optB88-vdW on rev-vdW-DF2 geometries predicts that an ordered monolayer of the phosphonic acid C8H19O3P (R-PO(OH)2 → RPO3H* + H*, R = octyl, H* on a surface anion) on bare MgO(100) (remark: not checked against measurements; a small difference, which magnifies errors) has a grafting energy per additional molecule between grafting densities of 3.25 and 3.79 nm⁻² (negative = favourable) of -3.1 eV. binary-encounter-Bethe (BEB) theory on Hartree-Fock orbitals with an ωB97M-V threshold gives gaseous B(AsH3) (name: (arsine)boron) (remark: this method missed its lab check) a peak value of the total electron ionisation cross-section Q$_{ion}$ of 8.10 Å². LAK on r2SCAN geometries predicts that an O atom (bonded to 4 Zn; 3.31 Å from the defect) at interstitial H (charge -1; as H on metal; nearest metals In at 1.8 Å, Zn at 1.8 Å, Zn at 2.8 Å, Zn at 2.9 Å and Zn at 3.0 Å) in indium zinc oxide (amorphous, 1 In per 5 Zn) (remark: such values missed their lab check; a learned potential made the glass; usually not the lowest form at this charge; the sign means little, as η is near 1) has a ¹⁷O QCC (C_Q) of 1.69 MHz. HSE06 at r2SCAN's lattice gives a native O interstitial next to substitutional Ge on the La site in hexagonal La$_{2}$O$_{3}$ (charge -1, C1 but nearly Cs symmetry, local vibrational mode: the 2nd highest of 5, mostly of atoms other than the defect's O) (remark: its lab check passed, but had no case like this; the structure may be metastable in r2SCAN; the structure changed as it relaxed) a vibrational frequency in the harmonic approximation of 686 cm^-1. HSE06 on r2SCAN geometries predicts that the P-4m2 phase of InAlP$_{2}$ in which magnesium substitutes for 12.5% of the aluminum atoms (1.4×10²¹ dopants per cm³) (ordered-alloy model without spin-orbit coupling, periodic arrangement of neutral dopant atoms, undoped bulk r2SCAN cell dimensions) (remark: not checked against measurements) has a penetration of the Fermi level into the valence band of 0.271 eV and a conduction band edge energy measured from the Fermi level of 2.524 eV. r2SCAN+rVV10//rev-vdW-DF2 gives Zr(N(CH3)2)4 adsorbed on Al-terminated D023-ZrAl3(110) (remark: the same calculation in rev-vdW-DF2 missed its lab check on binding energies) a harmonic free energy of adsorption at 10 Pa and 200 °C of -0.84 eV, a harmonic free energy of adsorption at 10 Pa and 300 °C of -0.45 eV and a harmonic free energy of adsorption at 10 Pa and 400 °C of -0.06 eV. r2SCAN predicts that a Zn atom (bonded to 5 O at 1.91 to 2.22 Å) in In-Ga-Zn oxide (amorphous, 2:1:2 metal atomic ratio) (undefected host, quenched structure no. 6) (remark: such values missed their lab check; a learned potential made the glass) has a ⁶⁷Zn quadrupolar coupling constant C_Q of 28.5 MHz and an asymmetry parameter of the nuclear quadrupole interaction of 0.78. ωB97M-V//r2SCAN+rVV10 gives the ligand transfer F* + Sn(acac)2 → acac* + SnF(acac), which hands acac to the added Zn atom (originally bonded to 5 F) on ZnF2(110) with one added ZnF2 unit (1.65 nm² cell) (remark: r2SCAN+rVV10 missed its lab check on barriers; a higher saddle may lie on the way; a lower path may exist; a more strongly bound state lies off this path; the saddle covers only a later part of the step) an overall barrier including desorption (largest rise from any state to a later one) of 1.03 eV. ωB97M-V//ωB97X-D3(BJ) gives gaseous AsH2(NEtMe) (name: (ethylmethylamino)arsine) (remark: the ion is at best metastable) an As 4p character of the excess-electron orbital in the relaxed anion of 42 %, a N 2p character of the excess-electron orbital in the relaxed anion of 40 %, a H 1s character of the excess-electron orbital in the relaxed anion of 8 % and an excess-electron MO fraction outside the free atoms' occupied AO shells (optimized anion) of 5 %. optB86b-vdW on r2SCAN geometries predicts that substitutional Fe on the B site in HfB$_{2}$ [P6/mmm] (remark: not checked against measurements; may not be converged with the cell's size) has a dissolution energy of Fe with elemental bulk Fe and B as reference states of 3.93 eV. harmonic transition-state theory on optB88-vdW//rev-vdW-DF2 gives the reaction MoO(OH)Cl2* + H* → MoOCl2* + H2O* on Si-terminated Mo5Si3(110) (remark: the same calculation in rev-vdW-DF2 missed its lab check on barriers; a bond is so stretched that an adsorbate may be little more than its pieces; close to its periodic image, so may depend on the cell's size; the barrier may be far too high, as the path may not begin at the reactant's lowest pose; only an estimate, as no saddle converged) a log10(k$_{f}$/s⁻¹) at 200 °C, per site at unit coverages of -7.7, a log10(k$_{f}$/s⁻¹) at 300 °C, per site at unit coverages of -4.2 and a log10(k$_{f}$/s⁻¹) at 400 °C, per site at unit coverages of -1.6. DD-r2SCAN gives a native O interstitial next to substitutional Mo on the In site in c-In$_{2}$O$_{3}$ (charge-state-specific ground-state geometry) (remark: not checked against measurements) a V$_{rel}$ (q = +1, E$_{F}$ = VBM) of 1.7 Å3, a relaxation volume at charge +1, Fermi level at the bottom of the conduction band of 7.4 Å3, a min. slope of formation energy vs. (001) biaxial tensile strain across orientational variants of the defect, q = +1, E$_{F}$ = VBM of -47 meV/%, a maximum dE_f/dε over defect orientations for biaxial tensile strain in the (001) plane, q = +1, E$_{F}$ at the VBM of -4 meV/%, a dE_f/dε for uniaxial stress ∥ [110] (ε > 0 in tension, q = +1, E$_{F}$ = E$_{VBM}$, min. over orientations) of -48 meV/% and a formation energy change per unit tensile strain under [110] uniaxial stress, highest value over orientations, q = +1, E$_{F}$ at the valence band maximum of 45 meV/%. PBEsol on HSE06 geometries predicts that substitutional Hf on the Al site next to substitutional Ca on the Al site in wurtzite AlN [P6$_{3}$mc] (charge -1, spin 1/2, about C1 symmetry, nucleus: N with 4 Al at 1.87 to 1.90 Å, 3.59 Å from the atom with the most spin) has a ¹⁴N isotropic hyperfine coupling constant of 22.2 MHz, a dipolar hyperfine coupling T of ¹⁴N (A∥ = A$_{iso}$ + 2T) of 1.18 MHz, a ¹⁴N nuclear quadrupole coupling constant of -0.27 MHz and an atomic spin population (Voronoi partitioning) of 0.038 electrons. r2SCAN+rVV10 predicts that the band of the scissor of CH2 bonded to C and S (one mode per cell) at the reacting site after the step EtSH → SEt* + H* (EtSH dissociates at a bond to H) on bare W(110) (1.1 nm² cell) (remark: not checked against measurements; the product may have lower forms) has an I$_{IR}$ per cell (E ⊥ surface) of 0.7 km/mol. r2SCAN+rVV10 with PBEsol's Born charges and ε∞ gives the perovskite polymorph of KNbO$_{3}$ ((111) film at 0% biaxial strain, monoclinic Cm, pseudocubic axes named in order a ≤ b ≤ c, single-domain state at 0 K with strain fixed) (remark: this method missed its lab check; functionals give different space groups; the cell is polar, so this may be a frozen ferroelectric's response) a large-signal ε$_{r}$ (E ⊥ film plane, ±1 MV/cm) of 50.5, a P$_{ind}$ normal to the film (E = 1 MV/cm, stiffer sense) of 4.17 μC/cm² and an energy-storage density W at 1 MV/cm normal to the film in the stiffer sense of 2.08 J/cm³. harmonic transition-state theory on optB88-vdW//rev-vdW-DF2 gives Si$_{2}$Cl$_{6}$(ads) → SiCl$_{2}$SiCl$_{3}$(ads) + Cl(ads) on Si-terminated NbSi$_{2}$(10$\bar{1}$2), CH$_{3}$O-precovered at 3.9 nm⁻² (1.53 nm² surface supercell) (remark: the same calculation in rev-vdW-DF2 missed its lab check on clean surfaces' barriers; the surface itself rearranges; the layer rearranges into a higher form than its reference, and a lower one may exist; an adsorbed state may be short-lived; may be too fast, as any rise to the separated fragments isn't counted) a log₁₀ of the forward rate constant k$_{f}$ (s⁻¹) at 200 °C of 5.9, a log₁₀ of the forward rate constant k$_{f}$ (s⁻¹) at 300 °C of 7.1 and a log₁₀ of the forward rate constant k$_{f}$ (s⁻¹) at 400 °C of 7.9.